First-principles data

* ScInCS [P2/m], +1.5% uniaxial strain along [001]: DFT-r2SCAN DOS within ~0.2 eV of E_F 0.121 states/eV per atom, elastic strain energy 1.950 meV per atom, uniaxial stress (tension positive) 2.509 GPa
* MgSc2Fe [P4/mmm], (001) in-plane biaxial strain of -2%: SevenNet-0 (machine-learned potential) elastic strain energy 4.816 meV per atom, average in-plane stress (tensile positive) -1.933 GPa
* CeZnIn [P6_3/mmc]: mBEEF computed band-gap energy 0.00 eV
* SiSn [P63mc]: PET-OMat-S (machine-learned potential) elastic stiffness coefficient c44 30.52 GPa, ν (Hill average) 0.225, Vickers hardness H_V from an empirical formula 5.275 GPa, longitudinal wave velocity of the polycrystalline aggregate 4.754 km/s, v_t (polycrystal) 2.832 km/s, Debye characteristic temperature from elastic data 307.4 K
* Ag8In3Sb [R3m]: DFT (LDA) (remark: doubtful: it includes the strain energy of another functional's geometry) formation energy 0.05 eV atom⁻¹
* Ge3Si6C5 [R3m], P = 1 GPa: v2-sregTM computed band-gap energy 0.00 eV
* Fr2ZnCdAs2 [P-6m2]: SG4 formation energy -0.27 eV atom⁻¹
* AuAgPd2In2 [P3m1], (0001) in-plane biaxial strain of +3%: DFT-PBEsol cell volume per atom 17.7 Å³ per atom
* Ni2In [Pnma]: DFT-r2SCAN longest In–X distance (X = first-shell neighbor) 3.015 Å
* Ag4Cd2SiGeSe4Te4 [C2]: DFT-r2SCAN cell volume per atom 29.0 Å³ per atom
* NpIn3 [Pm-3m]: DFT-PBEsol cell volume per atom 23.6 Å³ per atom
* BaSrCuP2 [Cmc21], +2% biaxial strain in the (001) plane: DFT-PBEsol cell volume per atom 26.7 Å³ per atom